At the r²SCAN level, CaPd4In6 (space group P-6m2) shows a real dielectric function ε1(633 nm) of -15 and an imaginary dielectric function ε2(633 nm) of 14.
According to r²SCAN+U, Co2Mn3Sn(PO4)6 (space group P1) has a m*_DOS (electrons) of 2.9 m_e, an effective conduction band density of states (300 K) of 1.2e+20 per cm³, an energy of the next same-spin conduction band above the lowest conduction band of 0.09 eV, a separation between Ec↑ and Ec↓ of 0.51 eV, an effective hole mass of 3.4 m_e and a m*_DOS,h of 2.4 m_e.
According to r²SCAN+rVV10, Tl2UTe2Br2 (space group P-1) has a m*_DOS,h of 7.3 m_e, a valence band effective density of states Nv at room temperature of 4.9e+20 per cm³ and a separation of the two highest valence bands in the VBM spin channel of 0.00 eV.
According to r²SCAN, SrMg3Rh (space group Pm-3m) has a CIELAB lightness L* of 72, a CIE 1976 a* coordinate of 2, a b* coordinate in CIELAB colour space of -4 and a chroma C* of 5.
According to r²SCAN, ScMgCu4 (space group F-43m) has a CIELAB lightness L* of 82, a CIE 1976 a* coordinate of 4, a b* coordinate in CIELAB colour space of 3 and a chroma C* of 5.
According to r²SCAN, MoRu3 (space group Pmmn) has a Drude plasma energy ħΩ_p of 5.80 eV, a √⟨v_F²⟩ of 4.26 ×10⁵ m/s, a product of resistivity and mean free path of 6.80 ×10⁻¹⁶ Ω m², a minimum plasma frequency of 4.90 eV, a maximum plasma frequency of 6.98 eV and a best-axis ρλ of 4.62 ×10⁻¹⁶ Ω m².
According to r²SCAN, Mg3Ga (space group I4/mmm) has a real dielectric function ε1(633 nm) of -36 and an imaginary dielectric function ε2(633 nm) of 20.
According to r²SCAN, Ca2IrCu (space group Amm2) has an iridium 5d occupation number per atom of 8.8, a mean energy of the filled iridium 5d states measured from the Fermi level of -1.72 eV, a copper 3d occupation number per atom of 9.8 and a mean energy of the filled copper 3d states measured from the Fermi level of -2.93 eV.
At the r²SCAN level, Sc6ReO12 (space group R-3) shows a maximum sphere-projected spin moment of 0.44 μ_B.
At the r²SCAN+rVV10 level, Tl2Hg2PdBr8 (space group C2/m) shows a thallium 6s occupation number per atom of 2.0, an occupied Tl 6s band center relative to the valence band maximum of -3.63 eV, a thallium 6p occupation number per atom of 0.8, a mercury 5d occupation number per atom of 9.9, an occupied Hg 5d band center relative to the valence band maximum of -6.38 eV and a palladium 4d occupation number per atom of 8.9.
According to r²SCAN, Ti3Ta (space group Imm2) has a N(EF) including spin-orbit coupling of 1.05 per eV per atom and an E_coh with spin-orbit coupling of 5.29 eV/atom.
According to r²SCAN, MgNbZnIn (space group Pmmm) has a Drude plasma energy ħΩ_p of 4.14 eV, a √⟨v_F²⟩ of 6.23 ×10⁵ m/s, a product of resistivity and mean free path of 20.4 ×10⁻¹⁶ Ω m², a minimum plasma frequency of 4.00 eV, a maximum plasma frequency of 4.39 eV and a best-axis ρλ of 19.0 ×10⁻¹⁶ Ω m².
At the r²SCAN level, MgZr3Co8 (space group R3m) shows a site-resolved magnetic moment (Mg) of -0.06 μ_B.
According to r²SCAN, BaRuAsF (space group P4/nmm) has a G-modulus of 40.0 GPa, a modulus of elasticity of 103 GPa, a Poisson ratio of 0.28, a calculated density of 6.71 g cm⁻³, a modulus of hydrostatic compression of 77.3 GPa and a universal elastic anisotropy (AU) of 0.33.
According to r²SCAN+U+rVV10, C7H14MnO12 (space group P-1) has an average manganese spin moment with its induced spin polarisation included of 5 μ_B.
At the r²SCAN level, CrAl4 (space group I4/m) shows a maximum sphere-projected spin moment of 2.77 μ_B.